Simulation summary

With HSE06 hybrid DFT, we obtain for Pt migration by the interstitial mechanism in 3C-SiC (F-43m) (path: the lowest for long-range travel, charge +2) (remark: not checked against measurements) a migration energy of 2.02 eV. Calculations on the gas-phase oxygen transfer IrCp + N2O → IrOCp + N2 with PBE0-D3(BJ)//ωB97X-D3(BJ) (remark: the same calculation in ωB97M-V missed its lab check on activation energies; strong spin-orbit coupling is left out) yield an enthalpy of activation at 298 K (triplet pathway, from separated reactants) of -117.1 kJ mol⁻¹. Calculations on gaseous Nb(CH3S)Cl4 with ωB97X-D3(BJ) yield a dipole moment μ of 2.29 D. With RPBE//rev-vdW-DF2, we obtain for c-[C(CH)CCHCHCH] adsorbed on Ni2Al3(10-11) with Al termination (remark: the same calculation in rev-vdW-DF2 missed its lab check) an energy of formation from CH4(g) and H2(g) of 7.73 eV.